Computed values

With r2SCAN+rVV10, we obtain for defect chalcopyrite zinc gallium telluride a ΔE_f of -0.45 eV/atom.
With r2SCAN+rVV10, we obtain for KTl2InCl4 [Fmm2] a ΔE_f of -1.41 eV/atom.
Calculations on TlCdZrF7 [Cmcm] with DFT (r2SCAN) yield a ΔE_f of -3.19 eV/atom.
Calculations on LiPaN2 [Fm-3m] with r2SCAN+rVV10 yield a ΔE_f of -1.40 eV/atom.
Calculations on yttrium sulfofluoride (YSF) [R-3m] with DFT (r2SCAN) yield a ΔE_f of -3.32 eV/atom.
Calculations on Ba4Bi2O [I4/mmm] with DFT-PBE yield a ΔE_f of -1.46 eV/atom.
Calculations on CaNd8S9F8 [I4/mmm] with DFT (r2SCAN) yield a ΔE_f of -3.27 eV/atom.
With DFT (r2SCAN), we obtain for TlAlO2 [Pna2_1] a ΔE_f of -2.34 eV/atom.
Calculations on HgFe12O13Cl12 [P21/m] with r2SCAN+U+rVV10 yield a ΔE_f of -1.37 eV/atom.
Calculations on TiMo2 [I4/mmm] with DFT-PBE yield a ΔE_f of -0.15 eV/atom.
With DFT (r2SCAN), we obtain for DyMgCoNi3 [R3m] a ΔE_f of -0.28 eV/atom.
With PBE0, we obtain for ZnPtF6 [R-3] a ΔE_f of -1.89 eV/atom.
Calculations on MgVIr2 [Fm-3m] with DFT-PBEsol yield a ΔE_f of -0.35 eV/atom.
Calculations on Hf4CS [R3m] with DFT (r2SCAN) yield a ΔE_f of -0.97 eV/atom.
Calculations on polonium(IV) oxide (PoO2) [Fm-3m] with DFT (r2SCAN) yield a ΔE_f of -1.01 eV/atom. In experiments on it, the formation enthalpy is -60 kcal/mol, or -0.867 eV/atom (298 K).
With DFT (r2SCAN), we obtain for Hf2NbN3 [P-3m1] a ΔE_f of -1.64 eV/atom.
Calculations on ScMo3 [Pm-3n] with DFT (r2SCAN) yield a ΔE_f of 0.21 eV/atom.
Calculations on Y3CNF2 [P2/m] with DFT (r2SCAN) yield a ΔE_f of -2.46 eV/atom.
Calculations on potassium aurate(III) (KAuO2) [Pmmm] with r2SCAN+rVV10 yield a ΔE_f of -0.94 eV/atom.
With DFT (r2SCAN), we obtain for CrO3 [Ama2] a ΔE_f of -1.64 eV/atom. Measurements on CrO3 (Ama2) find a formation enthalpy of -578 kJ/mol, or -1.5 eV/atom (298 K).
Calculations on Rb3TaS4 [I-43m] with r2SCAN+rVV10 yield a ΔE_f of -1.45 eV/atom.
Calculations on LaAlI [R-3m] with DFT (r2SCAN) yield a ΔE_f of -1.15 eV/atom.
Calculations on NaPaO3 [Pnma] with DFT (r2SCAN) yield a ΔE_f of -3.31 eV/atom.
With DFT (r2SCAN), we obtain for Pd2Pb2Ge [Cmc21] a ΔE_f of -0.29 eV/atom.